Simulation summary

1. oxidation of the Si–H bond in the silicon cluster model SiH(SiH₃)₂–H by HO₂⁻ in aqueous solution, no additional explicit water molecules, 1 M etchant, stepwise oxidation: DLPNO-CCSD(T)/CBS//B3LYP-D4 plus ωB97M-V/SMD solvation (remark: this method missed its lab check; the change with temperature is unreliable; with so few waters the barrier may be far off) log₁₀(k_TST/s⁻¹) per bond (80 °C, [etchant] = 1 M) 6.1
2. breaking of the Si-Ge bond in a cluster model of SiGe, Si(GeH₃)(SiH₃)(OH)-GeH₃, on reaction with HF₂⁻ in the aqueous phase, explicit solvation by 3 further H2O, 1 mol dm⁻³ etchant, by an associative mechanism: r2SCAN-D4/SMD//B3LYP-D4 (remark: this method missed its lab check; the change with temperature is unreliable; ωB97M-V's barriers for Ge and SiGe are far above those from measured etch rates) log₁₀(k_TST/s⁻¹) per bond (80 °C, [etchant] = 1 M) 3.0
3. the aqueous cleavage of the Ge-Ge bond of GeH-Ge at a corner of a ten-atom cage cut from germanium and capped with H, as on a (111) face (a cluster model of germanium) by OH⁻, 3 further explicit waters, etchant at 1 mol/L, direct path with no adduct: ωB97M-V/C-PCM//B3LYP-D4 (remark: this method missed its lab check; the change with temperature is unreliable; ωB97M-V's barriers for Ge and SiGe are far above those from measured etch rates) log₁₀(k_TST/s⁻¹) per bond (80 °C, [etchant] = 1 M) -5.4
4. aqueous cleavage of the Ge-Si bond of Ge(OH)-Si at a corner of a ten-atom cage cut from silicon and capped with H, as on a (111) face, with Si elsewhere (a cluster model of SiGe) by HF2⁻, explicit solvation by 3 extra waters, 1 molar etchant, direct channel, not via an adduct: ωB97M-V/C-PCM//B3LYP-D4 (remark: this method missed its lab check; the change with temperature is unreliable; a lower path may exist; ωB97M-V's barriers for Ge and SiGe are far above those from measured etch rates) log₁₀(k_TST/s⁻¹) per bond (80 °C, [etchant] = 1 M) -11.3
5. the aqueous cleavage of the Si-O bond of Si(CH3)3-OH (a cluster model of a low-k organosilicate) by acid hydrolysis with H3O⁺, 3 further explicit waters, etchant at 1 mol/L, direct path with no adduct: ωB97M-V/C-PCM//B3LYP-D4 (remark: this method missed its lab check; the change with temperature is unreliable; a lower path may exist; probably too high, as the hydronium must stay beside the bond) log₁₀(k_TST/s⁻¹) per bond (80 °C, [etchant] = 1 M) 1.6, log₁₀(k_TST/s⁻¹) per bond (160 °C, [etchant] = 1 M) 2.4
6. Si–H bond breaking by F⁻ attack on SiH(GeH₃)(OH)-H in water (cluster model for SiGe), explicit solvation by 3 further H2O, 1 mol dm⁻³ etchant, by an associative mechanism: ωB97M-V/C-PCM//B3LYP-D4 (remark: this method missed its lab check; the change with temperature is unreliable; rough, as its top isn't a saddle) log₁₀(k_TST/s⁻¹) per bond (80 °C, [etchant] = 1 M) 0.2
7. water attack on cluster-modeled SiGe (GeH₂F-SiH₃) with Ge-Si bond rupture in aqueous solution, neat H₂O, direct path not via an adduct, 3 added explicit H₂O: r2SCAN-D4/SMD//B3LYP-D4 (remark: this method missed its lab check; the change with temperature is unreliable; ωB97M-V's barriers for Ge and SiGe are far above those from measured etch rates) log10 of the per-bond transition state theory rate in s⁻¹ at 80 °C in pure H2O -11.0, log10 of the per-bond transition state theory rate in s⁻¹ at 160 °C in pure H2O -8.0
8. H₃PO₄-induced rupture of the Zn–O bond of Zn(OH)(H₂O)₂–OIn(OH)₂(H₂O) in aqueous medium (cluster representing an oxide of In, Ga, Zn or Sn, like IGZO or ITO), 1 M etchant, 3 more waters treated explicitly, bond from the metal to the incoming group forms first: LC-ωPBE-D3(BJ)/SMD//B3LYP-D4 (remark: this method missed its lab check; the change with temperature is unreliable; a lower path may exist; the metal has fewer neighbors than in many solids, so may react far more easily than its film; the metal may hold too few waters; ωB97M-V's barriers on metals are below measured ones; forms with a further bridge, which can be much lower, were left out) log₁₀(k_TST/s⁻¹) per bond (80 °C, [etchant] = 1 M) 8.0, log₁₀(k_TST/s⁻¹) per bond (160 °C, [etchant] = 1 M) 9.0
9. NH₃-assisted hydrolysis of the Si–N bond in the silicon nitride cluster model Si(NH₂)(OH)₂-NH₂ in aqueous solution, explicit solvation by 3 further H2O, 1 mol dm⁻³ etchant, by an associative mechanism: LC-ωPBE-D3(BJ)/SMD//B3LYP-D4 (remark: this method missed its lab check; the change with temperature is unreliable; ωB97M-V's Si-N barriers are far below those from measured etch rates) log₁₀(k_TST/s⁻¹) per bond (80 °C, [etchant] = 1 M) 3.9
10. aqueous cleavage of the Si-O bond of Si-OH at a corner of the cube Si8O12, whose other corners bear H (a cluster model of SiO2) by F⁻, explicit solvation by 3 further H2O, 1 mol dm⁻³ etchant, by an associative mechanism: r2SCAN-D4/SMD//B3LYP-D4 (remark: this method missed its lab check; the change with temperature is unreliable) log₁₀(k_TST/s⁻¹) per bond (80 °C, [etchant] = 1 M) -3.6
11. the aqueous oxidation of the Si-Si bond of SiF2-Si on an edge of a ten-atom cage cut from silicon and capped with H, as on a (100) face (a cluster model of silicon) by H2O2 with HF, 3 further explicit waters, etchant at 1 mol/L, its parts already together, multistep oxidation: ωB97M-V/C-PCM//B3LYP-D4 (remark: this method missed its lab check; the change with temperature is unreliable) log10(k_Eyring/s⁻¹) per bond at 80 °C with 1 mol/L pre-associated etchant 0.5
12. breaking of the Si-Ge bond in a cluster model of SiGe, Si(GeH₃)₃-GeH₃, on reaction with NH₂O⁻ in the aqueous phase, explicit solvation by 3 further H2O, 1 mol dm⁻³ etchant, by an associative mechanism: ωB97M-V/C-PCM//B3LYP-D4 (remark: this method missed its lab check; the change with temperature is unreliable; ωB97M-V's barriers for Ge and SiGe are far above those from measured etch rates) log₁₀(k_TST/s⁻¹) per bond (80 °C, [etchant] = 1 M) 2.5